formula; case; method; remark; result
ionization of [WOCl(OH)2(H2O)2] in water to its conjugate base [WOCl(OH)3(H2O)]⁻ and H⁺; -; ωB97M-V/SMD//B3LYP-D4 with 12 explicit outer waters; "this method missed its lab check; the method's mean absolute error on like measurements is 1.6 log units"; "pKa at 25 °C 3.7; standard Gibbs energy of reaction at 25 °C 20.9 kJ/mol"
aqueous deprotonation reaction [Ru(CH3N5)2(OH)2(H2O)2]⁺ → [Ru(CH2N5)(CH3N5)(OH)2(H2O)2] + H⁺; ligand, in any protonation state: 5-aminotetrazolate; ωB97M-V/SMD//B3LYP-D4 with no outer waters and a literature proton hydration energy; "this method missed its lab check; the method's mean absolute error on like measurements is 4.1 log units"; "pKa at 25 °C 3.7; standard Gibbs energy of reaction at 25 °C 21.0 kJ/mol"
the aqueous equilibrium [Mn(C3H2O4)(H2O)4] ⇌ [Mn(C3H2O4)(OH)(H2O)3]⁻ + H⁺; ligand, in any protonation state: malonate; PBE0-D3(BJ)/SMD//B3LYP-D4 with no outer waters and a literature proton hydration energy; "the same calculation in ωB97M-V/SMD missed its lab check; the method's mean absolute error on like measurements is 4.1 log units"; pKa at 25 °C 15.8
reaction [Zr(C2H5NO2)(OH)2(H2O)4]²⁺ ⇌ [Zr(C2H4NO2)(OH)2(H2O)3]⁺ + H2O + H⁺ in aqueous solution; ligand, in any protonation state: glycinate; ωB97M-V/SMD//B3LYP-D4 with no outer waters and a literature proton hydration energy; "this method missed its lab check; the method's mean absolute error on like measurements is 4.1 log units"; "pKa at 25 °C -2.0; standard Gibbs energy of reaction at 25 °C -11.3 kJ/mol"
ionization of [Pd(SO4)(H2O)3] in water to its conjugate base [Pd(SO4)(OH)(H2O)2]⁻ and H⁺; ligand, in any protonation state: sulfate; r2SCAN-D4/SMD//B3LYP-D4 with 12 explicit outer waters; "the same calculation in ωB97M-V/SMD missed its lab check; the method's mean absolute error on like measurements is 2.6 log units"; pKa at 25 °C 6.0
dissociation of [Rh(NH3)(H2O)5]³⁺ into [Rh(NH3)(OH)(H2O)4]²⁺ and H⁺ in water; -; PBE0-D3(BJ)/SMD//B3LYP-D4 with 12 explicit outer waters; "the same calculation in ωB97M-V/SMD missed its lab check; the method's mean absolute error on like measurements is 2.2 log units"; pKa at 25 °C 0.1
the aqueous equilibrium [Mg(C4H4O6)(H2O)5] ⇌ [Mg(C4H3O6)(H2O)4]⁻ + H2O + H⁺; ligand, in any protonation state: L-tartrate; r2SCAN-D4/SMD//B3LYP-D4 with 12 explicit outer waters; "the same calculation in ωB97M-V/SMD missed its lab check; the method's mean absolute error on like measurements is 2.6 log units"; pKa at 25 °C 8.3
ionization of [Au(NO3)(H2O)] in water to its conjugate base [Au(NO3)(OH)]⁻ and H⁺; ligand, in any protonation state: nitrate; ωB97M-V/SMD//B3LYP-D4 with no outer waters and a literature proton hydration energy; "this method missed its lab check; the method's mean absolute error on like measurements is 4.1 log units"; "pKa at 25 °C 3.1; standard Gibbs energy of reaction at 25 °C 17.8 kJ/mol"